Calculated properties

Q: What does r2SCAN+rVV10 give for the (100) facet of RbSr2TaO5 (space group Immm) (8.0 Å film)?
A: The ionization energy is 3.74 eV.

Task: estimate the HSE06 result for the (100) facet of LaCoN3 (space group P-1) (8.1 Å film).
Answer: ionization energy 3.41 eV

Task: estimate the r²SCAN result for the (110) surface of CsBaIrH6 (space group F-43m) (8.8 Å film).
Answer: ionization energy 4.19 eV

Task: estimate the r²SCAN result for the (110) facet of RbHgBr3 (space group C2/m) (8.3 Å film).
Answer: ionization energy 6.88 eV

Q: What does r²SCAN give for the (100) facet of K2CdGeO4 (space group I-4) (5.9 Å film)?
A: The ionization energy is 4.51 eV.

Task: estimate the MS-B86bl result for the (110) facet of HgZnTe2 (space group I-42d) (13.4 Å film).
Answer: ionization energy 4.95 eV

Task: estimate the HSE06 result for the (110) facet of Ag2ClBr (space group Fmm2) (8.1 Å film).
Answer: ionization energy 6.79 eV

Q: What does SCAN+rVV10 give for the (11-20) facet of Cd2Hg3S2Te3 (space group R3m) (4.4 Å film)?
A: The ionization energy is 5.43 eV.

Q: What does PBEsol give for the (100) surface of In3Ga2P5 (space group C2) (18.0 Å film)?
A: The ionization energy is 4.68 eV.

Q: What does BEEF-vdW give for a sheet of Pt3TeS2Se3 (space group Cm) (1 layer) (remark: doubtful)?
A: The ionization energy is 5.64 eV.

Q: What does PBEsol give for the (100) facet of Sr2Sb2Te (space group I4/mmm) (8.6 Å film)?
A: The ionization energy is 4.52 eV.

Task: estimate the LDA result for a sheet of La2GeI2 (space group R-3m) (1 layer).
Answer: ionization energy 5.07 eV

Task: estimate the LDA result for the (11-20) facet of SrIrCoO6 (space group P312) (5.1 Å film).
Answer: ionization energy 5.98 eV

Q: What does HSE06 give for a (11-20) film of CdInPSe (about 8 Å thick (on the ordered crystal's own axes))?
A: The ionization energy is 5.96 eV.

Task: estimate the r²SCAN result for the (100) facet of GaAlSb2 (space group Pmn2_1) (8.7 Å film).
Answer: ionization energy 5.16 eV

Q: What does MGGAC give for the (100) facet of Tl2CdGeS4 (space group I-42m) (11.5 Å film)?
A: The ionization energy is 6.43 eV.